Simulation summary

Compound, System, Theory, Total magnetisation (charge state 0) [Bohr magnetons], Total magnetisation (charge state -2) [Bohr magnetons], Total magnetisation (charge state -3) [Bohr magnetons]
monoclinic HfO2, defect pair of a titanium atom occupying a hafnium lattice site and a magnesium atom occupying a hafnium lattice site, HSE06, 0, 0, 1